DFT results

wurtzite AlN in P6<sub>3</sub>mc, Zn at the Al position next to S at the N position, charge +1, spin 1/2, about Cs symmetry, nucleus: Al with 4 N at 1.87 to 1.91 Å, 1.91 Å from the atom with the most spin, mean of 2 alike by PBEsol on HSE06 geometries => ²⁷Al C<sub>Q</sub> 4.37 MHz, net spin within the atom's Voronoi cell 0.000 electrons
α-Al<sub>2</sub>O<sub>3</sub>, La at the Al position next to Hf at the Al position, charge 0, spin 1/2, about C3 symmetry, nucleus: Al with 6 O at 1.82 to 1.99 Å, 2.89 Å from the atom with the most spin, mean of 3 alike by HSE => ²⁷Al C<sub>Q</sub> 4.21 MHz, η<sub>Q</sub> 0.66, net spin within the atom's Voronoi cell 0.002 electrons, l = 0 projected spin population in the atom's PAW sphere 0.001 electrons, d-projected spin magnetization within the atom's PAW sphere 0.001 electrons